DFT results

orthorhombic Ag2H2F5(010) surface (#71), 7.2-Å-thick slab; r2SCAN+SOC; WF 7.21 eV
monoclinic copper nickel tin antimonide (CuNi3Sn2Sb) (#8), (010) surface plane, 4.0-Å-thick slab; DFT (PBEsol); WF 4.57 eV
Pd4Te (P-421c), (110) surface, 3.8 Å film; r2SCAN meta-GGA; WF 4.73 eV
hafnium niobium selenide (HfNb2Se6), two-dimensional structure; r2SCAN+SOC; WF 5.31 eV
monoclinic niobium titanium tin sulfide (NbTi2Sn2S10) (#12), two-dimensional structure, thickness 1 layer; DFT-LDA; WF 6.08 eV
intermetallic SrSc4Zn5, slab cut parallel to the (110) plane, approximately 7 Å thick, indexed in the unit cell of the ordered structure; DFT (PBEsol); WF 3.59 eV
tetragonal intermetallic LaScZn2(110) surface (#123), 7.3-Å-thick slab; DFT (PBEsol); WF 3.40 eV
tetragonal La2Sc2Ge2N(100) surface (#139), 10.9-Å-thick slab; N12; WF 2.68 eV
orthorhombic tantalum ruthenium arsenide (Ta2Ru5As) (#55), (100) surface plane, 5.4-Å-thick slab; DFT (PBEsol); WF 4.30 eV
rhombohedral intermetallic Ba2PtGa(11-20) surface (#160), 9.0-Å-thick slab; HSE06 hybrid DFT; WF 2.57 eV
VCrMnSi (F-43m), (110) surface, 4.0 Å film; DFT (PBEsol) (remark: doubtful); WF 4.70 eV
Rh4Ni5 (I4/mmm), (100) surface, 15.5 Å film; DFT (PBEsol); WF 4.52 eV
Sc4ZrZn (P4/mmm), (110) surface, 4.5 Å film; DFT (PBEsol); WF 3.30 eV
orthorhombic intermetallic La2HfZrPt2(001) surface (#72), 9.3-Å-thick slab; optB88-vdW; WF 3.21 eV
orthorhombic intermetallic AgAl(001) surface (#59), 4.7-Å-thick slab; TM; WF 4.16 eV
yttrium disilicide, slab cut parallel to the (10-11) plane, approximately 8 Å thick, with Sn on the outermost Si sites; HISS; WF 4.12 eV
YPo (Fm-3m), (001) surface, 6.2 Å film; HISS; WF 3.34 eV
cubic intermetallic HfAu2Zn(110) surface (#225), 6.9-Å-thick slab; DFT (PBEsol); WF 4.30 eV
tetragonal intermetallic Co3Pd(100) surface (#139), 5.4-Å-thick slab; HISS (remark: doubtful: the run may have ended in a false, metastable or unconverged electronic or spin state); WF 4.35 eV
hexagonal ruthenium aluminum silicide (RuAl6Si2) (#189), (10-10) surface plane, 5.8-Å-thick slab; r2SCAN meta-GGA; WF 4.04 eV
Y3RhPd2InSn2 (Amm2), (110) surface, 7.1 Å film; AM05; WF 2.99 eV
titanium germanide (TiGe), slab cut parallel to the (001) plane, approximately 9 Å thick, with Hf on the outermost Ti sites; optB86b-vdW; WF 3.90 eV
trigonal magnesium iridium antimonide (Mg2Ir3Sb) (#164), (10-10) surface plane, 7.7-Å-thick slab; r2SCAN meta-GGA; WF 4.18 eV
tetragonal intermetallic LaYAu4(101) surface (#123), 10.4-Å-thick slab; r2SCAN+rVV10; WF 4.34 eV
LaNi9In2 (P4/mbm), (100) surface, 8.2 Å film; HSE06 hybrid DFT (remark: doubtful); WF 4.05 eV
hexagonal hafnium iridium gallium germanide (Hf3Ir3GaGe2) (#189), (10-10) surface plane, 11.3-Å-thick slab; HSE06 hybrid DFT; WF 4.13 eV
Sc2Au3Ag, (110) film, about 12 Å thick, with Zn for the outermost Ag; HSE06 hybrid DFT; WF 4.27 eV
hexagonal intermetallic Nb2IrAl3(10-10) surface (#194), 13.4-Å-thick slab; DFT (PBEsol); WF 3.96 eV
rhombohedral bismuth selenide (Bi3Se4) (#166), two-dimensional structure, thickness 1 layer; DFT-LDA (remark: doubtful); WF 4.75 eV
monoclinic intermetallic V9Mo2(110) surface (#12), 11.9-Å-thick slab; rev-vdW-DF2; WF 4.36 eV
tetragonal intermetallic Hf2Pt3(001) surface (#139), 14.6-Å-thick slab; r2SCAN meta-GGA; WF 5.06 eV
lanthanum platinum rhodium germanide (LaPtRhGe2), slab cut parallel to the (100) plane, thickness t ≈ 8 Å (ordered-cell indices), Ni substitution at the outermost Pt sites; r2SCAN meta-GGA; WF 3.94 eV